| Compound | Space group | System | Functional | Result |
|---|---|---|---|---|
| CdZnO2 | P3m1 | -0.5% uniaxial strain along [1-100] | DFT (PBEsol) | average volume per atom 13.9 Å3/atom |
| sodium gold sulfide NaAuS$_{2}$ | No. 63 | - | DFT-LDA | calculated minimum direct band gap 0.656 eV |